Calculated properties

amorphous InGaZnO4 quenched at 3 K/ps, Zn atom (bonded to 4 O; 3.51 Å from the defect) at an O vacancy (charge +2; the missing O was bonded to 1 In and 2 Ga; nearest metals Ga at 2.4 Å, Zn at 2.7 Å, Ga at 2.7 Å, In at 2.8 Å and Zn at 2.8 Å); DFT (r2SCAN) (remark: such values missed their lab check; a learned potential made the glass); ⁶⁷Zn C_Q: -25.2 MHz; electric-field-gradient (EFG) asymmetry η: 0.26